Task: estimate the transition-state theory on ωB97M-V//r2SCAN+rVV10 result for the reaction [C4H7O2]* + HfCl4 → Cl* + [C4H7O2]HfCl3* at a full inhibitor layer of butanoic acid (bound by nPrCOOH + OH* → C4H7O2* + H2O; 5.0 per nm²) on amorphous HfO2 with 6.7 OH/nm² (in-plane cell area 1.19 nm², pressure of the gas 10 Pa) (remark: not checked against measurements; a higher saddle may lie on the way; an unconfirmed saddle; in the adsorbed product the ligand only bridges to the surface; one patch of a glass that a learned potential made; the product can fall back, so it assumes a further step that takes 1 s; with estimated vibrations).
Answer: log10 of the net rate per site in s⁻¹ at 150 °C, ignoring competing reactions -9.7, log10 of the net rate per site in s⁻¹ at 250 °C, ignoring competing reactions -10.4 and log10 of the net rate per site in s⁻¹ at 350 °C, ignoring competing reactions -10.9